DFT results

formula  symmetry  method  single-crystal elastic constant C11 [GPa]  single-crystal elastic constant C12 [GPa]  single-crystal elastic constant C13 [GPa]  single-crystal elastic constant C33 [GPa]  single-crystal elastic constant C44 [GPa]  single-crystal elastic constant C14 [GPa]
Sr2Pd7  R-3m  r²SCAN  158  81.1  82.2  174  43.0  4.3